Simulation summary

[DFT-HSE06] YPdAl5 [P4/mmm, tetragonal], neutral Al vacancy (12-fold site), 28-atom supercell, referenced to the pure elements (remark: doubtful: it includes the strain energy of another functional's geometry): formation energy = 1.6 eV
[PET-MAD-S 1.6 (machine-learned potential)] Zr2Ta3C5 [I4/mmm, tetragonal], neutral Ta vacancy (site 2 of 2), 50-atom supercell, referenced to the pure elements: formation energy = 4.5 eV
[PET-MAD-S 1.6 (machine-learned potential)] Ru3Ge7 [Im-3m, cubic], neutral Ge vacancy (4-fold site), Ge-rich limit, 40-atom supercell: formation energy = 1.6 eV
[DFT-r2SCAN] In3Ga5P8 [Pmm2], neutral P vacancy (site 4 of 6), 32-atom cell, from the pure elements: formation energy = 3.6 eV